First-principles data

CdGa2 (I4/mmm)
functional: r2SCAN meta-GGA
heat of formation: 0.13 eV atom⁻¹

Li8Ag (I4/mmm)
functional: PET-OMAD-S (machine-learned potential)
heat of formation: -0.06 eV atom⁻¹

SrCa2Ga4 (Immm, No. 71)
functional: r2SCAN meta-GGA
heat of formation: -0.54 eV atom⁻¹

VRu2NbN4 (P3m1, No. 156)
functional: PET-OMat-S (machine-learned potential)
heat of formation: -0.20 eV atom⁻¹

MoNi5 (P-62m, No. 189)
functional: DFT (PBEsol)
heat of formation: -0.07 eV atom⁻¹

ordered WS0.5Se1.5 (P3m1, No. 156)
functional: RPA@r²SCAN
heat of formation: -0.72 eV atom⁻¹

ScGaO3 (Pmn2_1, No. 31)
functional: TPSS
remark: doubtful: it includes the strain energy of another functional's geometry
heat of formation: -2.53 eV atom⁻¹

HgAl2Po4 (I-4, No. 82)
functional: GAM
heat of formation: 0.12 eV atom⁻¹

Mg3Pt2Ga4 (C2/m, No. 12)
functional: PET-OMat-S (machine-learned potential)
heat of formation: -0.54 eV atom⁻¹

HfFe4Zn2Ge (P4/mmm, No. 123)
functional: vdW-DF2
remark: doubtful: it relaxed to a cell whose proportions differ from the given one's by over 8%
heat of formation: 0.06 eV atom⁻¹

HfCuSi (P6_3/mmc, No. 194)
functional: PET-OMat-S (machine-learned potential)
heat of formation: -0.55 eV atom⁻¹

SrPbCr2O8 (I-4m2, No. 119)
functional: SCAN+rVV10
heat of formation: -2.13 eV atom⁻¹

LiPd2In (Fm-3m, No. 225)
functional: RPA@r²SCAN
remark: doubtful: it includes the strain energy of another functional's geometry
heat of formation: -0.63 eV atom⁻¹

AgIn5 (Cmmm)
functional: r2SCAN meta-GGA
heat of formation: 0.03 eV atom⁻¹

TiWV2C4 (C2/m)
functional: DFT (PBEsol)
heat of formation: -0.51 eV atom⁻¹

Ta2Al (I4/mmm)
functional: DFT (PBEsol)
heat of formation: -0.11 eV atom⁻¹
measured: Ta2Al (P42/mnm): formation enthalpy = -34.2 kJ/mol (298 K, Knudsen effusion mass spectrometry)